Computed values

Crystal	Symmetry	Case	Theory	Remark	Surface energy per unit area [J m-2]
NiMoP2 (11-20)	P6_3/mmc, #194	8.3 Å film	PBEsol	-	2.23
NiFe (100)	C2/m, #12	12.2 Å film	r2SCAN	doubtful: it includes the strain energy of another functional's geometry	2.07